Computed values

Q: What does r²SCAN give for D023 TiAl3 in I4/mmm?
A: The density is 3.44 g/cm³, the energy above competing phases is -70 meV/atom, the cohesive energy is 4.31 eV/atom and the states at Fermi level is 0.32 per eV per atom.
In experiments on TiAl3 (tetragonal, I4/mmm), the density is 3.37 g/cm³.

Task: estimate the r²SCAN result for NiRh₂F₉ in P321.
Answer: density 4.84 g/cm³, energy above competing phases 57 meV/atom, cohesive energy 3.79 eV/atom and states at Fermi level 0.39 per eV per atom

Task: estimate the r²SCAN result for LiPdCd₃ in Cmcm.
Answer: density 8.38 g/cm³, energy above competing phases 6 meV/atom, cohesive energy 2.12 eV/atom and states at Fermi level 0.28 per eV per atom

Task: estimate the optB86b-vdW result for GaBr in Cmcm.
Answer: density 4.57 g/cm³ and energy above competing phases -16 meV/atom

Q: What does r²SCAN give for Sc2Mo4Al3C3 in Cmcm?
A: The density is 5.77 g/cm³, the energy above competing phases is -14 meV/atom, the cohesive energy is 5.81 eV/atom and the states at Fermi level is 0.56 per eV per atom.

Task: estimate the r²SCAN result for Y₃InO₆ in R3̄.
Answer: density 5.47 g/cm³, energy above competing phases 9 meV/atom and cohesive energy 6.52 eV/atom

Q: What does r²SCAN give for ZrNiIr in Imma?
A: The density is 12.43 g/cm³, the energy above competing phases is 42 meV/atom, the cohesive energy is 6.49 eV/atom and the states at Fermi level is 1.05 per eV per atom.

Task: estimate the r²SCAN result for gasparite-(La) (LaAsO₄).
Answer: density 5.53 g/cm³, energy above competing phases -186 meV/atom and cohesive energy 5.64 eV/atom